DFT results

Task: estimate the LDA result for C6H2Br2N2O (space group P2_12_12_1, no. 19) (remark: doubtful).
Answer: harmonic mean of the directional hole effective masses 6.843 mₑ

Task: estimate the r2SCAN result for ordered MgS0.25Se0.5Te0.25 (space group R3m, no. 160).
Answer: harmonic mean of the directional hole effective masses 0.512 mₑ

Task: estimate the HSE06 result for RbTlCu2H4 (space group F-43m, no. 216) (remark: doubtful).
Answer: harmonic mean of the directional hole effective masses 0.605 mₑ

Task: estimate the r2SCAN result for Zr3TiO8 (space group P-43m) (+2.4% biaxial strain in the (001) plane) (remark: doubtful: two programs disagree under PBEsol).
Answer: harmonic mean of the directional hole effective masses 1.964 mₑ

Q: What does LDA give for hexagonal diamond elemental silicon (space group P6_3/mmc, no. 194) (+1.5% shear strain between [0001] and [1-100]) (remark: doubtful: the gap is so narrow that the bands may be inverted)?
A: The harmonic mean of the directional hole effective masses is 0.266 mₑ.
As measured, unstrained Si (phase not stated) has a hole mass of 0.16 m_e (smallest effective mass).

Task: estimate the PBEsol result for ZrTiPd2Si2 (space group R3m) (+0.8% biaxial strain in the (11-20) plane).
Answer: harmonic mean of the directional hole effective masses 0.761 mₑ, median of the optical transition energies 2.571 eV, strain-induced change in total energy 1.721 meV atom⁻¹ and mean in-plane stress σ∥ (positive = tensile) 2.046 GPa

Task: estimate the mBEEF result for MgAgScSe3 (space group Cm) (remark: doubtful).
Answer: harmonic mean of the directional hole effective masses 1.361 mₑ

Task: estimate the PBEsol result for ordered In0.25Ga0.25Al0.5P (space group R3m, no. 160).
Answer: harmonic mean of the directional hole effective masses 0.288 mₑ

Task: estimate the mBEEF result for ScInGaCoO6 (space group R3, no. 146) (remark: doubtful).
Answer: harmonic mean of the directional hole effective masses 4.034 mₑ

Q: What does LDA give for ordered Ga0.75Al0.25N (space group P3m1, no. 156) (+1.6% uniaxial strain along [0001])?
A: The harmonic mean of the directional hole effective masses is 0.592 mₑ.

Task: estimate the BEEF-vdW result for ordered CuZn0.5Cd0.5GaS3 (space group P1, no. 1) (-2.4% biaxial strain in the (001) plane).
Answer: harmonic mean of the directional hole effective masses 0.491 mₑ

Task: estimate the r²SCAN+SOC result for Sr2GeTe4 (space group P21/m).
Answer: harmonic mean of the directional hole effective masses 0.341 mₑ

Q: What does PBEsol give for NaAgTlPO4 (space group I-4)?
A: The harmonic mean of the directional hole effective masses is 2.042 mₑ.

Q: What does GLLB-SC give for chalcopyrite silver thioaluminate (+1.5% shear strain between [110] and [001])?
A: The harmonic mean of the directional hole effective masses is 0.999 mₑ.

Q: What does r²SCAN+D3(BJ)-ATM give for C9H5F3MoO3 (space group P1, no. 1) (at 4 GPa) (remark: doubtful)?
A: The harmonic mean of the directional hole effective masses is 5.954 mₑ.

Task: estimate the PBEsol result for PbPtO3 (space group Cmcm, no. 63) (remark: doubtful: the gap is so narrow that the bands may be inverted).
Answer: harmonic mean of the directional hole effective masses 0.778 mₑ

Q: What does r2SCAN give for Ca5TaSb3O15 (space group P3m1, no. 156)?
A: The harmonic mean of the directional hole effective masses is 1.636 mₑ.

Q: What does PBEsol give for α-cristobalite germanium(IV) oxide (space group P4_12_12, no. 92)?
A: The harmonic mean of the directional hole effective masses is 2.930 mₑ.

Task: estimate the PBEsol result for Mg2TiO4 (space group P4322) (remark: doubtful).
Answer: harmonic mean of the directional hole effective masses 1.770 mₑ

Q: What does PBEsol give for MgZn6Te7 (space group R3m)?
A: The harmonic mean of the directional hole effective masses is 0.222 mₑ.

Task: estimate the r²SCAN+D4 result for CS14 (space group R-3m, no. 166) (at 3 GPa).
Answer: harmonic mean of the directional hole effective masses 2.644 mₑ

Task: estimate the optB88-vdW result for ordered Cs1.5Rb0.5O (space group P-4m2, no. 115) (remark: doubtful).
Answer: harmonic mean of the directional hole effective masses 2.434 mₑ

Q: What does r²SCAN+D3(BJ)-ATM give for C4H11NO2S (space group Pmn2_1, no. 31) (+1.12% shear strain between [100] and [001])?
A: The harmonic mean of the directional hole effective masses is 1.508 mₑ, the strain-induced change in total energy is 0.046 meV atom⁻¹ and the τ is 0.160 GPa.

Q: What does r2SCAN give for ordered Mg0.8Hg0.2Se (space group R-3m, no. 166)?
A: The harmonic mean of the directional hole effective masses is 0.535 mₑ and the median of the optical transition energies is 5.437 eV.

Q: What does PBEsol give for ordered Mg0.5Hg0.25Zn0.25S (space group I-42m, no. 121)?
A: The harmonic mean of the directional hole effective masses is 0.434 mₑ, the arithmetic mean of the Voigt and Reuss shear moduli is 20.51 GPa, the Hill-averaged Young's modulus is 55.53 GPa, the elastic constant C11 is 80.40 GPa and the elastic constant C12 is 57.01 GPa.

Q: What does r2SCAN give for BaYLiS3 (space group P2_1/m, no. 11)?
A: The harmonic mean of the directional hole effective masses is 1.072 mₑ.

Q: What does PBEsol give for half-Heusler TiPtGe (space group F-43m, no. 216) (+1.5% uniaxial strain along [110])?
A: The harmonic mean of the directional hole effective masses is 0.646 mₑ, the strain-induced change in total energy is 2.206 meV atom⁻¹ and the σ (uniaxial, tension positive) is 2.763 GPa.

Q: What does N12 give for C7H5NO5 (space group P-1, no. 2) (+0.75% biaxial strain in the (001) plane) (remark: doubtful)?
A: The harmonic mean of the directional hole effective masses is 3.944 mₑ.

Task: estimate the LDA result for CaCdPH (space group P6_3mc, no. 186).
Answer: harmonic mean of the directional hole effective masses 0.563 mₑ

Task: estimate the r2SCAN result for ordered In0.2Ga0.4Al0.4P (space group C222_1, no. 20).
Answer: harmonic mean of the directional hole effective masses 0.329 mₑ and energy relative to the ordered I-4m2 structure -4.664 meV atom⁻¹

Q: What does r²SCAN+D3(BJ) give for β-tellurium(IV) oxide (space group Pbca, no. 61) (+0.8% uniaxial strain along [001])?
A: The harmonic mean of the directional hole effective masses is 0.867 mₑ.

Task: estimate the TASK result for tetragonal scheelite bismuth vanadium tetraoxide (+1.6% biaxial strain in the (001) plane).
Answer: harmonic mean of the directional hole effective masses 1.181 mₑ